DFT results

amorphous Al$_2$O$_3$, 7.2 OH per nm², after the RuCp2 reaction O-H* + RuCp2 → O-Ru(C$_5$H$_5$)* + CpH, reaction Ru(C5H5)* + H2 → RuH* + CpH, 1.11 nm² periodic slab model by r2SCAN+rVV10 (remark: one patch of a glass that a learned potential made; the slab has a lower form) => Bader charge of the reacting Ru atom at the transition state 0.82 e
bare Ru(0001), reaction CoCp2 → C10H9Co* + H* (by C-H scission; CoCp2 = bis(cyclopentadienyl)cobalt) at a full inhibitor layer of acetic acid (bound by AcOH → C2H3O2* + ½ H2; 7.6 per nm²), less one molecule per cell,, 1.57 nm² cell by r2SCAN+rVV10 => Bader charge of the reacting Ru atom at the transition state 0.21 e, Bader charge of the reacting C atom at the transition state -0.20 e, Bader charge of the reacting H atom at the transition state -0.05 e
amorphous MoO3 with 4.1 OH per nm² (a model of molybdenum's native oxide), carrying the product of O-H* + Ru(acac)2(CO)2 → O-Ru(acac)(CO)2* + Hacac, reaction Ru(acac)(CO)2* + H2 → RuH(CO)2* + Hacac, 1.46 nm² cell by r2SCAN+rVV10 (remark: one patch of a glass that a learned potential made; the precursor's own reaction is doubtful) => Bader charge of the reacting Ru atom at the transition state 1.43 e
clean Cu(111), reaction RuO4 → RuO3* + O* at a full inhibitor layer of butyltrihydroxysilane (bound by Si(nBu)(OH)3 → SiC4H11O3* + ½ H2; 5.4 per nm²), less one molecule per cell,, 1.48 nm² periodic slab model by r2SCAN+rVV10 (remark: the inhibitors move aside, over an unknown barrier; the reference layer relaxed to a lower form) => Bader charge of the reacting Ru atom at the transition state 1.70 e, Bader charge of the reacting O atom at the transition state -1.12 e
disordered RuO$_2$/Ru(0001) with 3.8 OH nm⁻², a stand-in for ruthenium's native oxide, reaction HfCl4 → HfCl3* + Cl* at a full inhibitor layer of 3-hexyne (bound by hexyne → C6H10*; 0.6 per nm²), 1.57 nm² periodic slab model by r2SCAN+rVV10 (remark: one patch of a glass that a learned potential made) => Bader charge of the reacting Ru atom at the transition state 1.16 e, Bader charge of the reacting O atom at the transition state -1.02 e, Bader charge of the reacting Hf atom at the transition state 2.53 e, Bader charge of the reacting Cl atom at the transition state -0.55 e
bare Pt(111), reaction Ru(tmm)(CO)3 → Ru(tmm)(CO)2* + CO* (Ru(tmm)(CO)3 = tricarbonyl(trimethylenemethane)ruthenium) at a full inhibitor layer of butylphosphonic acid (bound by BuPO3H2 → PC4H10O3* + ½ H2; 4.8 per nm²), less one molecule per cell,, 1.67 nm² cell by r2SCAN+rVV10 (remark: the reference layer relaxed to a lower form) => Bader charge of the reacting Ru atom at the transition state 0.74 e, Bader charge of the reacting C atom at the transition state 0.94 e
amorphous WO3 with 4.1 OH per nm² (a model of tungsten's native oxide), carrying the product of O-H* + Ru(EtCp)(dmpd) → O-Ru(EtCp)* + Hdmpd, reaction Ru(EtCp)* + H2 → RuH* + EtCpH, 1.46 nm² cell by r2SCAN+rVV10 (remark: one patch of a glass that a learned potential made; the precursor's own reaction is doubtful) => Bader charge of the reacting Ru atom at the transition state 0.94 e
TiN(111), with a full layer of O in the places of the next N, and H on one O in three, carrying the product of O-H* + Ru(acac)2(CO)2 → O-Ru(acac)(CO)2* + Hacac, reaction Ru(acac)(CO)2* + H2 → RuH(CO)2* + Hacac, 1.62 nm² periodic slab model by r2SCAN+rVV10 (remark: the precursor's own reaction is doubtful) => Bader charge of the reacting Ru atom at the transition state 1.15 e